Computed values

DFT-LDA run on Hf2Ni2SnGe (No. 115) finished: formation energy referenced to the F-43m phases of HfNiSn and HfNiGe = 24.86 meV atom⁻¹